## bare rutile SnO2(110), surface Sn atom (bonded to 5 O, and to O of the adsorbate; 1.5 Å below the adsorbate-free surface's top heavy atom; one of 2 alike) beside reacted acetic acid (split into C2H3O2 (on Sn) and H (on O)), coverage 0.78 per nm²
HSE06 ΔSCF on r2SCAN+rVV10 geometries results
remark: its lab check passed, but had no case like this; its calibration, in a metal, may not carry over; other products may be lower
Sn 3d5/2 binding energy (referenced to the vacuum level of the adsorbate-free surface, calibrated to one measured line): 493.53 eV